{"compound": "GaSbSeTe2", "system": "2D sheet", "method": "GGA-PBEsol", "remark": "doubtful", "electron affinity [eV]": 4.60}